First-principles data

Within LAK on r2SCAN geometries, an O atom (bonded to 1 Ga and 3 Zn at 1.94 to 2.11 Å) in non-crystalline Ga-Zn oxide of metal composition Ga:Zn = 1:2 (defect-free, quenched sample 2) (remark: such values missed their lab check; a learned potential made the glass) is found to have a ¹⁷O quadrupole coupling C_Q (eQV_zz/h) of 2.65 MHz.
One HF molecule in organosilicate glass (SiCOH) with two methyl groups to three Si (modelled as Si27C18O45H54) (at one cell's bottleneck, centred 2.43 Å from the nearest atom of the undisturbed glass, closest contact H to H 2.20 Å) was studied in r2SCAN+rVV10 (remark: not checked against measurements; the glass is a bond-switching model; a lower path may be missing), where its activation energy of permeability (peak of the lowest-barrier path across the glass, gas-phase reference) equals -0.21 eV, its energy barrier for diffusion along the easiest path through the glass (highest point minus lowest-energy site) equals 0.37 eV and its ZPE-corrected minus uncorrected permeation barrier equals 0.02 eV.
the dissociation of Ru(CO)(PH3)⁺ into Ru(PH3)⁺ and CO in the gas phase was studied in ωB97M-V//ωB97X-D3(BJ) (remark: not checked against measurements), where its fragmentation energy at 0 K equals 1.62 eV.
Within ωB97M-V//ωB97X-D3(BJ), the gas-phase dissociation GeH(NMe2)2⁺ → GeH(NMe2) + NMe2⁺ (remark: not checked against measurements; a ground state's spin is unsure; the ion is taken intact, though it has a lower isomer) is found to have a fragmentation energy at 0 K of 4.17 eV.
Within r2SCAN+rVV10, one Xe atom in hydrogenated amorphous silicon carbonitride (a-SiCN:H, 39 at.% H, Si36N22C28H54 cell) (at one cell's lowest site, centred 2.69 Å from the nearest atom of the undisturbed glass, closest contact Xe to H 2.78 Å, at rest) (remark: the glass is a bond-switching model) is found to have a highest harmonic normal-mode frequency of the gas species with the glass network fixed of 60 1/cm, a rigid-host harmonic frequency ω of guest mode 2 (in descending order of frequency) of 50 1/cm and an ω_harm of the guest (3rd highest mode, fixed host) of 30 1/cm.
Within binary-encounter-Bethe (BEB) theory on Hartree-Fock orbitals with an ωB97M-V threshold, gaseous SiMe3(tBu) (name: (tert-butyl)trimethylsilane) (remark: not checked against measurements) is found to have a maximum total electron ionization cross section σ_max of 22.6 Å² and a position of the maximum in the electron ionisation cross-section of 73 eV.
Within r2SCAN+rVV10, the reaction Si-H* + Ir(acac)3 → Si-Ir(acac)2* + Hacac (ligand exchange on a hydrogen-ended surface) on Si(100)-(2×1):H, one H per surface dimer atom (1.18 nm² cell) (remark: not checked against measurements; crowded by its periodic images) is found to have a ΔE‡ (from the adsorbed state) of 1.87 eV, an E_b,rev referenced to the adsorbed products of 1.48 eV and an effective energy barrier including the desorption step (largest climb from any state to any later state) of 1.87 eV.
Within PBEsol, a Li interstitial (Li_i) in diamond-cubic germanium (charge +1) is found to have a d_Li–Ge (4 nearest Ge) of 2.56 Å and a 5th to 10th shortest Li–Ge interatomic distance of 2.87 Å.
Within r2SCAN+rVV10, the (21-30)-plane 180° domain wall of wz-SiC (an IDB* with a kink every 2½ cells, whose step moves those kinks, at -4% biaxial strain across the polar axis) (remark: not checked against measurements; small changes of the gap are unreliable) is found to have a calculated E_gap (of a single domain, on the supercell's k-mesh) of 2.11 eV, a calculated E_gap (with the walls, on the supercell's k-mesh) of 2.29 eV, a valence band maximum relative to that of a single domain of -0.05 eV and a ΔE_CBM (vs. single domain) of 0.13 eV.
A Mn dopant on a Ga site (Mn_Ga) in indium gallium zinc oxide in P2/m, #10 (with its cations ordered, net spin 4 μB at charge 0 and 5 μB at charge -1) was studied in HISS (remark: this method missed its lab check), where its transition level ε(0/−) measured from the VBM equals 3.16 eV and its transition level ε(0/−) measured down from the CBM equals 0.89 eV.
The reaction P=O + H2O → P(OH)-OH of one molecule with one P=O bond in phosphosilicate glass with one P to eight Si (modelled as Si32P4O74) (at one 1.46 Å bond picked as typical, with the attacked P bonded to 4 O, and the double bond's O to 1 P) was studied in PBE0-D3(BJ) on r2SCAN+rVV10 geometries (remark: not checked against measurements; the glass is a bond-switching model), where its ΔE(free molecule + empty glass → pre-reaction complex) equals -0.51 eV.
Within B3LYP-D4/C-PCM with 12 explicit outer waters, aqueous [Hf(NO3)(OH)(H2O)5]²⁺ (dodecahedral, singlet, ligand bound by 2 O; ligand, in any protonation state: nitrate) is found to have an average distance between Hf and the ligand's coordinating O of 2.354 Å, an average Hf–O(hydroxide) bond length of 2.034 Å, a mean bond length ⟨Hf–O_w⟩ of 2.228 Å, a hydrogen-bond number N_HB (donor: solute, acceptor: outer waters) of 9 and a number of H-bonds accepted from outer-shell waters of 2.
Within RPBE, the N–vacancy complex in cobalt metal in P63/mmc, #194 (ferromagnetic, N next to 5 Co, including the vacancy's formation, N taken from N2 gas) (remark: not checked against measurements) is found to have a solution energy E_sol excluding zero-point energy of 2.20 eV and an E_sol (with ZPE) of 2.23 eV.
Within r²SCAN, CaBe2Ge2-type SrPt2As2 (r2SCAN structure) is found to have a specific Sharvin conductance, (001) plane of 0.227 ×10¹⁵ S/m², a specific Sharvin conductance, (100) plane of 0.555 ×10¹⁵ S/m², a specific Sharvin conductance, (110) plane of 0.552 ×10¹⁵ S/m², a specific Sharvin conductance, (101) plane of 0.521 ×10¹⁵ S/m² and a specific Sharvin conductance, (111) plane of 0.538 ×10¹⁵ S/m².
An O atom (neighbours Ga at 1.90 Å (which has 5 O), Zn at 1.91 Å (5 O), In at 2.08 Å (5 O); 2.57 Å from the defect) at an O vacancy (charge +2; the missing O was bonded to 3 In and 1 Zn; nearest metals In at 2.4 Å, In at 2.5 Å, In at 2.6 Å, Zn at 2.8 Å and In at 3.5 Å) in amorphous phase of In-Ga-Zn-O with 3:1:2 cation stoichiometry was studied in r2SCAN ΔSCF (remark: not checked against measurements; a learned potential made the glass; without the cell's charged background, about 0.2 eV higher per unit of positive charge), where its O 1s core-level binding energy shift relative to the O average in the defect-free film equals 0.03 eV.
The band of the Ga-H stretch of GaH bonded to three N (one mode per cell) at the reacting site after the step H2(g) → H* + H* (at an adatom and the nearest rest atom (bare Ga and bare Ga)) on clean GaN(0001)-2×2 with Ga adatoms (1.0 nm² cell) was studied in PBEsol (remark: not checked against measurements; the product may have lower forms; rough, from few k-points), where its in-plane infrared intensity I_x + I_y per cell equals 0.0 km/mol.
Within r²SCAN, Y,Gd-codoped polar orthorhombic (Pca2_1) Hf0.5Zr0.5O2 with Y on 3.12% and Gd on 3.12% of the cation sites and compensating vacancies on 1.56% of the O sites (stress-free, one quasi-random Hf15Zr15YGdO63 cell) (remark: not checked against measurements) is found to have a lattice constant a of 5.281 Å, a cell length b of 5.068 Å and a c-axis lattice parameter of 5.107 Å.
An O atom (bonded to 3 In and 1 Ga; 3.97 Å from the defect) at interstitial H (charge -1; as a hydroxyl; nearest metals Ga at 2.4 Å, Ga at 2.7 Å, In at 2.7 Å, Ga at 2.8 Å and Ga at 3.1 Å) in amorphous phase of In-Ga-Zn-O with 2:1:1 cation stoichiometry was studied in r²SCAN (remark: not checked against measurements; a learned potential made the glass; the structure isn't a minimum in HSE06; it may ionize in a larger cell; metals trap two of the electrons, and in HSE06 such forms are almost never as stable as charge +1; without the cell's charged background, about 0.2 eV higher per unit of positive charge; with the core hole its sign may differ), where its initial-state chemical shift of the O 1s binding energy from its mean in the defect-free film equals -0.02 eV and its initial-state O 1s core-level shift (CLS) from the same atom's binding energy in the pristine structure equals -0.24 eV.
A W atom (in F4W; bonded to 4 F, and to 2 O of the surface) of the adsorbed product of the step O-H* + O-WF5* → (O)2WF4* + HF (earlier: WF6 binds at O-H and loses F as HF) on amorphous SiO2 with 4.1 OH per nm² (coverage 0.69 per nm²) was studied in r2SCAN ΔSCF on r2SCAN+rVV10 geometries (remark: its lab check passed, but had no case like this; one small patch, and a learned potential made the glass; the surface is metastable, as it has a lower form; its calibration, in a metal, may not carry over; the product may have lower forms; less sure, as electrons probably drifted into a level that the hole pulls down; functionals disagree widely; less sure for a transition metal in a compound), where its W 4f7/2 XPS peak position on a binding-energy scale zeroed at the adsorbate-free surface's vacuum level and calibrated with one measured line equals 43.52 eV.
an isolated pair of neutral Ar and Xe atoms (lowest electronic state found, relative to the separate atoms) was studied in scalar-relativistic LDA (remark: the same calculation in r2SCAN missed its lab check on noble gases' repulsion below 80 eV), where its energy relative to the separated atoms at R = 2 Å equals 7.929 eV, its energy relative to the separated atoms at R = 2.2 Å equals 4.257 eV, its energy relative to the separated atoms at R = 2.4 Å equals 2.198 eV, its energy relative to the separated atoms at R = 2.6 Å equals 1.076 eV, its energy relative to the separated atoms at R = 2.8 Å equals 0.485 eV and its energy relative to the separated atoms at R = 3 Å equals 0.188 eV.
Within ωB97M-V//ωB97X-D3(BJ), SnCl4 + SiH2 → Sn(SiH2Cl)Cl3 (insertion, gas phase) is found to have an enthalpy change of the reaction at 298 K of -268.5 kJ/mol, a ΔG_rxn (100 °C, 1 bar) of -217.7 kJ/mol, a ΔG_rxn (200 °C, 1 bar) of -203.1 kJ/mol, a ΔG_rxn (300 °C, 1 bar) of -188.5 kJ/mol and a ΔG_rxn (400 °C, 1 bar) of -173.9 kJ/mol.
Si–H bond scission by HF(aq) in the SiH(SiH3)2–H cluster model of Si (3 further explicit waters, etchant at 1 mol/L, associative path) was studied in ωB97M-V/C-PCM//B3LYP-D4 (remark: this method missed its lab check; in ωB97M-V/SMD it lies below a neighboring minimum, so is no barrier from that side), where its Gibbs free energy of TS2 (Si–H bond cleavage with H transfer) relative to the separated reactants at 25 °C equals 91.9 kJ/mol.
Within r2SCAN ΔSCF on r2SCAN+rVV10 geometries, a C atom (in C6H16HfN2; bonded to 3 H and C; one of 2 alike) of the adsorbed product of the step O-H* + O-Hf(NEtMe)3* → (O)2Hf(NEtMe)2* + HNEtMe (earlier: Hf(NEtMe)4 binds at O-H and loses NEtMe as HNEtMe) on monoclinic HfO2(001) hydroxylated to 7.6 bridged OH groups/nm² (coverage 0.95 per nm²) (remark: not checked against measurements; the product may have lower forms) is found to have a BE(C 1s) − BE(C 1s of C bonded to 3 H and one C in Hf(NEtMe)4 gas) of -0.59 eV, an initial-state part of the C 1s shift (relative to C bonded to 3 H and C in gaseous Hf(NEtMe)4) of 0.33 eV and a final-state (screening) part of the C 1s shift (relative to C bonded to 3 H and C in gaseous Hf(NEtMe)4) of -0.92 eV.
Within PBE0-D3(BJ), the gas-phase reaction Si(NMe2)3(NiPr2) → Si(NMe2)3 + NiPr2 is found to have a Si-N bond length to the leaving ligand in the reactant of 1.732 Å, a total Mayer-Wiberg bond order to the leaving ligand of 0.84, a relaxed force constant (1/compliance constant) of the scissile bond of 391 N/m, an atoms-in-molecules (AIM) charge on the leaving ligand in the reactant of -0.78 e and a ΔE_elec for dissociation into unrelaxed fragments of 421 kJ/mol.
Within ωB97M-V//r2SCAN+rVV10, the reaction Hf(hfac)3* + F* → Hf vacancy + HfF(hfac)3(g) at a top Hf atom (originally bonded to 6 F) on amorphous HfOF2 (1.39 nm² cell) (remark: not checked against measurements; a state may be metastable; crowded by its periodic images; one site of one small amorphous model) is found to have an E_des of the etch product of 3.12 eV.
An O atom (neighbours Zn at 1.90 Å (which has 3 O), In at 2.18 Å (5 O), In at 2.20 Å (5 O), In at 2.39 Å (6 O); 2.73 Å from the defect) at interstitial H (charge 0; as H on metal; nearest metals Zn at 1.7 Å, Zn at 1.8 Å, Ga at 2.9 Å, In at 3.0 Å and Zn at 3.1 Å) in amorphous phase of In-Ga-Zn-O with 5:1:6 cation stoichiometry was studied in r²SCAN (remark: a learned potential made the glass; the structure isn't a minimum in HSE06; this form is never the stable one in HSE06), where its isotropic ¹⁷O hyperfine constant a_iso equals -7.6 MHz, its smallest-magnitude principal value of the ¹⁷O hyperfine tensor equals 5.8 MHz, its intermediate-magnitude ¹⁷O A-tensor principal component equals 5.9 MHz and its ¹⁷O hyperfine principal value (largest in magnitude) equals -34.7 MHz.
the aqueous oxidation of the Ge-Si bond of GeH3-SiH3 (a cluster model of SiGe) by HO2⁻ (3 further explicit waters, etchant at 1 mol/L, multistep oxidation) was studied in ωB97M-V/SMD//B3LYP-D4 (remark: this method missed its lab check; ωB97M-V's barriers for Ge and SiGe are far above those from measured etch rates), where its maximum Gibbs energy rise from the reactants or any minimum to a later transition state at 25 °C equals 47.2 kJ/mol, its log10 of the per-bond transition state theory rate in s⁻¹ at 25 °C in 1 M etchant equals 4.5 and its decimal logarithm of the second-order Eyring rate coefficient per bond in dm³ mol⁻¹ s⁻¹ at 25 °C and infinite dilution equals 4.5.
subsurface interstitial O under the Si-terminated tetragonal MoSi2(112) surface (the most weakly bound atom of an adsorbed layer of 4.8 O atoms/nm² (4 per cell), with the others left on the surface, most stable site up to 2.15 Å deep) was studied in rev-vdW-DF2, where its O height above the topmost atoms of the clean surface equals -0.88 Å, its distance from the oxygen atom to its nearest silicon neighbor equals 1.78 Å, its distance d_O–O to the nearest neighbouring O of the overlayer equals 2.30 Å and its Bader charge of the oxygen atom equals -1.64 e.
The reaction HCl(g) → HCl(surface, split or whole) on SnO2(110) (rutile, initially clean) + 7.0 HCl(ads) per nm² (1.29 nm² cell) was studied in rev-vdW-DF2//r2SCAN+rVV10 (remark: not checked against measurements; a rebuilt layer, which a real surface needn't reach; sensitive to the slab's thickness), where its average reaction energy from zero to this coverage equals -1.36 eV and its mean ΔE_rxn from 4.7 nm⁻² up to this coverage equals -0.43 eV.
Within PBEsol, YAl2Ge2 (yttrium aluminum germanide) in P-3m1, #164 (r2SCAN structure) is found to have an average Fermi velocity of 8.01 ×10⁵ m/s.
Within CCSD(T)//ωB97X-D3(BJ), dissociative electron ionisation of an isolated BCl(NH2) molecule giving neutral B(NH2), Cl⁺ and 2 outgoing electrons (remark: not checked against measurements) is found to have a thermodynamic energy threshold E_thr at 0 K of 16.50 eV.
Within HISS, a Si vacancy (V_Si) in disilicon dinitride oxide in Cmc21, #36 (net spin 1 μB at charge -1 and 0 μB at charge -2, in a metastable form at charge -2) (remark: one charge is never the lowest (negative U)) is found to have a generalized coordinate change ΔQ, charge states -1/-2 of 1.28 amu^½ Å and a largest shift in atomic position between the relaxed -1 and -2 charge states of 0.13 Å.